First-principles data

LaFePt (Pnma, No. 62) was studied in a learned potential, on a structure that the potential relaxed and DFT didn't, where its volume by a learned potential, on a structure that it relaxed and DFT didn't equals 20.67 Å³ per atom, its formation energy by a learned potential, on a structure that it relaxed and DFT didn't equals -0.473 eV per atom and its energy above rivals by a learned potential, on a structure that it relaxed and DFT didn't equals 276 meV per atom.
cubic boron arsenide was studied in r2SCAN, where its magnetic moment equals 0.0 μB/atom.
rock-salt MnO (Fm-3m) (start: r²SCAN) was studied in spin-polarised G₀W₀@r²SCAN, where its margin from the conduction edge up to the lowest empty d level by G0W0 from r2SCAN equals 1.79 eV.
NbIr2B2 (Cc, No. 9) was studied in PBE, where its density equals 14.17 g/cm³, its energy above competing phases equals 27 meV/atom, its cohesive energy equals 7.33 eV/atom and its states at Fermi level equals 0.41 per eV per atom.
Gd2UO5 (R-3m, No. 166) was studied in r2SCAN, where its volume equals 14 Å³/atom.
Within r²SCAN+U, Li8Ni19O27 (R3m, No. 160) is found to have a formation energy of -1.3 eV/atom.
SrMg(CO3)2 (R32, No. 155) was studied in HSE06, where its volume equals 12 Å³/atom.
AgB5S8 (Imm2, No. 44) was studied in HSE06, where its computed band gap equals 2.2 eV.